Formula  Space group  Case  Functional  Result
NaTlTi4(PO4)6  R-3  -  HSE06  calculated band gap Eg 3.96 eV
GaCaP  Pnma, orthorhombic  -  r2SCAN  minimum swap energy ΔE_swap over pairs of unlike atoms 2.59 eV
stibnite-type BiSbSe3  -  -  r2SCAN+rVV10  mass density 6.73 g/cm^3; energy relative to competing phases 5 meV atom⁻¹; cohesive energy of the solid 3.05 eV/atom
(100)-oriented MgSc3O surface  Pm-3m, cubic  -  r2SCAN  surface energy 1.26 J/m^2
MnSr2As2  Ibam, orthorhombic  -  r2SCAN  magnetic moment 0.00 Bohr magnetons per atom
CuAu-ordered In0.5Ga0.5P  -  Cr_In  the study of a defect (r2SCAN, against HSE06's band edges)  defect formation energy (DFE) with EF at the center of the band gap, under defect-favoring growth conditions 1.35 eV
(001)-oriented Al3AgAs2Se2 surface  P-4m2, tetragonal  -  the study of adsorption in HSE06+D4 (starting from r2SCAN+rVV10's structures)  energy change on sulfur adsorption using the HSE06 hybrid functional with Grimme's D4 dispersion 0.82 eV
NiZrSi  Pnma, orthorhombic  -  r2SCAN+rVV10  calculated band gap Eg 0.00 eV